DFT results

Task: estimate the HSE06 ΔSCF on r2SCAN+rVV10 geometries result for a surface Zr atom (bonded to 8 O; 1.9 Å below the adsorbate-free surface's top heavy atom) beside intact adsorbed Si(OEt)4 on hydroxylated monoclinic ZrO2(-111), with 4.5 bridging OH per nm² (coverage 0.75 per nm²) (remark: its lab check passed, but had no case like this; a bond of the surface opens; less sure for a transition metal in a compound).
Answer: Zr 3d5/2 BE shift from the substrate signal 0.21 eV

Task: estimate the harmonic transition-state theory on RPBE//rev-vdW-DF2 result for the reaction NiCl2* + H* → NiCl* + HCl* on Si-terminated NiSi2(111) precovered with 7.8 H per nm² (1.15 nm² of surface per periodic cell) (remark: the layer rearranges into a higher form than its reference, and a lower one may exist; it may split as it lands).
Answer: log10 of the forward rate constant in s⁻¹ at 200 °C, per site at unit coverages 2.7, log10 of the forward rate constant in s⁻¹ at 300 °C, per site at unit coverages 4.5 and log10 of the forward rate constant in s⁻¹ at 400 °C, per site at unit coverages 5.8

Task: estimate the HISS result for a nearest-neighbor Mg_Hf–H_i pair in ordered Hf0.5Zr0.5O2 [No. 7] (overall spin moment 1 μB when the defect charge is +2, 0 μB when it is +1, metastable arrangement when it is +1) (remark: such values missed their lab check).
Answer: 0 K emission peak width (FWHM) for capture of a CBM electron by the +2 charge state 0.57 eV

Task: estimate the ωB97M-V/C-PCM//B3LYP-D4 result for H3PO4-mediated Si–O bond scission in the SiGe model cluster SiH(GeH3)2-OH in water (associative alternative to the lowest reaction path identified, at 1 M etchant with 3 more explicit waters) (remark: this method missed its lab check; rough, as a constrained structure stands in for a saddle).
Answer: ΔG‡ at 25 °C (maximum rise in G from the reactants or any prior minimum) 69.0 kJ mol⁻¹

Q: What does DFT (r2SCAN) give for a nearest-neighbor B_Al–Be_Al pair in w-aluminium nitride (charge 0, C1 symmetry, atom: the defect's Be, with 3 N as neighbours)?
A: The largest eigenvalue of the on-site force-constant matrix (all other atoms held fixed) is 15.0 eV/Å², the on-site force constant along the intermediate principal axis (all other atoms fixed) is 14.5 eV/Å² and the minimum principal value of the onsite force-constant tensor Φii (all other atoms clamped) is 8.58 eV/Å².

Q: What does r2SCAN+rVV10 give for perovskite BaTiO3 with 1 Zn for Ti and 2 Nb for Ti in 8 formula units (lowest arrangement found, stress-free, space group Cm) (remark: not checked against measurements)?
A: The average Ti bond length is 1.945 angstrom, the shortest nearest-neighbour bond length at Ti sites is 1.839 angstrom, the effective CN of Ti atoms is 5, the maximum displacement of titanium atoms from their ideal sites is 0.21 angstrom and the maximum displacement of oxygen atoms from their ideal sites is 0.14 angstrom.

Task: estimate the RPBE ΔSCF on r2SCAN+rVV10 geometries result for a surface Al atom (bonded to 7 Al, and to O of the adsorbate; 0.2 Å above the adsorbate-free surface's top heavy atom; one of 2 alike) beside intact adsorbed CO2 on pristine Al(111) (adsorbate coverage of 0.91 per nm²) (remark: its lab check passed, but had no case like this; at best metastable, as a reacted form is lower).
Answer: Al 2p3/2 core-level binding energy (CLBE, Fermi-level reference, aligned to one measured peak) 73.07 eV and Al 2p3/2 BE shift from the substrate signal 0.43 eV

Task: estimate the r2SCAN+rVV10 result for F2 adsorbed on fluorinated rutile TiO2(110), with 5.2 terminal F and 5.2 bridging F per nm² (coverage 0.87 per nm², intact) (remark: not checked against measurements; depends on the slab's thickness; the surface is metastable, as it has a lower form; at best metastable, as a reacted form is lower in r2SCAN+rVV10).
Answer: ΔE_ads (negative means binding) -0.16 eV